compound; space group; system; theory; remark; WF [eV]
Mg3Ir2PdIn3(10-10) slab; P-62m; 19.9 Å thin film; DFT (PBEsol); -; 4.19
Pd6Zn2B; -; (111) slab, roughly 9 angstroms thick, using the ordered phase's crystallographic axes, outermost palladium atoms replaced by rhodium; DFT (PBEsol); -; 4.97
SrAu2AgAl2; -; (11-20) slab, roughly 9 Å in thickness, outermost Ag sites occupied by Cd; DFT (r2SCAN); doubtful; 3.91
Hf2IrSi2; -; (100) slab, roughly 8 angstroms thick, using the ordered phase's crystallographic axes, outermost iridium atoms replaced by ruthenium; hybrid DFT (HSE06); -; 4.32
Ti5MnPt6(001) slab; Immm; 5.9 Å thin film; r2SCAN+rVV10; doubtful; 4.54
GeSbTe3; -; free-standing 2D crystal; DFT (LDA); doubtful; 4.99
Ca2PtAs2; C2/m; (110) surface, 7.9 Å film; DFT (LDA); -; 4.30
CoNiSi; Pnma; (001) surface, 3.5 Å film; PBEsol+SOC; -; 4.54
WAl; Fd-3m; (001) surface, 10.9 Å film; DFT (LDA); -; 3.98
Zr4VCN4; I4mm; (110) surface, 4.5 Å film; r2SCAN+rVV10; -; 2.83
YbMn2Ge2(100) slab; I4/mmm; 5.8 Å thin film; PBEsol+SOC; -; 3.87
ZrAuIn; -; (10-10) slab, roughly 12 angstroms thick, using the ordered phase's crystallographic axes, outermost gold atoms replaced by copper; DFT (r2SCAN); -; 3.75